First-principles data

Formula  Space group  Case  Functional  Remark  Result
rhombohedral Mn3Fe5  R-3m  (11-20) facet, film thickness 4.8 Å  PBEsol  doubtful  density of electronic states g(E) within roughly 0.2 eV on either side of the Fermi level 1.230 states/eV per atom; spin polarization near the Fermi level -9.35 %; largest atomic spin magnetic moment 2.880 μ_B
orthorhombic MgPdAu6  Fmmm  (110) facet, film thickness 9.3 Å  r²SCAN  -  WF 4.93 eV